Computed values

Compound, Symmetry, Functional, Result
monoclinic Ga2S3, Cc, r2SCAN, elastic constant (C46) -2.1 GPa
CaPdTeO6, P-31c, r2SCAN shifted to the HSE06 gap, onset of direct absorption at 1 per μm 3.66 eV; calculated onset above band gap 0.06 eV; onset of direct absorption at 10 per μm 3.83 eV; direct absorption at 589 nm 0.00 per μm; efficiency of an ideal solar cell 0.5 μm thick by direct absorption 0.7 %
tetragonal YCu2Sn2, No. 129, r2SCAN, permittivity at 633 nm (ε1) 1.9; permittivity at 633 nm (ε2) 23
orthorhombic Cs2Ag2HfS4, No. 21, HSE06, calculated band gap 3.16 eV
cubic MgWFe4, No. 216, r2SCAN, reflectance (450 nm) 59 %; reflectance (550 nm) 58 %; reflectance (633 nm) 54 %; reflectance (650 nm) 54 %
Cd2Sn2SbAs3, C2, HSE06+SOC, hole mass in the heaviest direction 0.51 m_e; hole density of states mass 0.25 m_e; effective density of valence states at 300 K 3.2e+18 per cm³
orthorhombic Sr3Au2Ga3, No. 63, r2SCAN, calculated band gap with spin-orbit coupling 0.00 eV
tetragonal divanadium hydride (V2H), No. 141, r2SCAN, mean Bader basin volume (V) 12.0 Å³; mean Bader basin volume (H) 4.5 Å³
tetragonal Sr2La2Mn4O11, No. 139, r2SCAN+U, quadrupole coupling size (La) 9.05 MHz; highest NQR line (La) 1.94 MHz
triclinic C6H12N2O3, No. 2, HSE06, calculated least direct gap 6.19 eV; calculated band gap with spin-orbit coupling 6.12 eV
rhombohedral Sc4CoRu2In, No. 166, r2SCAN, elastic constant (C11) 172 GPa; elastic constant (C12) 91.5 GPa; elastic constant (C13) 82.2 GPa; elastic constant (C33) 182 GPa; elastic constant (C44) 43.3 GPa; elastic constant (C14) -8.4 GPa
triclinic Ag2Al13, No. 2, r2SCAN, elastic constant (C45) -2.2 GPa; elastic constant (C46) -1.5 GPa; elastic constant (C56) 0.8 GPa